DFT results

## Se2F (C2/m, no. 12)
r2SCAN+D4 results
remark: doubtful: it includes the strain energy of another functional's geometry
ΔEf: -0.58 eV atom⁻¹